Calculations on Zr4NiBi2 (I4/mcm) with HSE yield an electronic density of states near the Fermi level (within about 0.4 eV) of 0.662 states/eV per atom.
Calculations on the (100) surface of NbPt6Ni2 (C2/m) (11.0 Å film) with vdW-DF3-opt2 yield an electron work function of 5.41 eV.
With r²SCAN+D3(BJ), we obtain for an ultrathin sheet of orthorhombic ordered GaSe$_{0.5}$S$_{0.5}$ (Imm2) (2 ML) an E$_{vac}$ − E$_{VBM}$ of 5.91 eV.
With SevenNet-0 (machine-learned potential), we obtain for nitrogen replacing sulfur in tetragonal K$_2$Li$_2$SSe (P4mm) (substituted fraction x = 1/4) a ΔE$_{sub}$ of 4.57 eV.
Calculations on hexagonal AlN$_3$Sc$_4$ (P6$_3$/mmc) with MACE-MPA-0 (machine-learned potential) yield a formation energy per atom of -1.56 eV/atom.
Calculations on an ultrathin sheet of monoclinic ordered AgBr$_{0.5}$Cl$_{1.5}$ (Pm) (thickness 1 layer) with DFT-LDA yield an electronic density of states near the Fermi level (within about 0.2 eV) of 1.056 states/eV per atom.
With HISS, we obtain for the (100) face of tetragonal ordered CdS$_{0.2}$Se$_{0.8}$ (I$\bar{4}$) (thickness t = 19.1 Å) an E$_{vac}$ − E$_{VBM}$ of 6.48 eV.
With HLE17, we obtain for a neutral Te vacancy in ScTeI (P3m1) (27-atom cell) a calculated widest band gap in the vicinity of the Fermi level of 0.841 eV and a calculated HOMO-LUMO gap of 0.000 eV.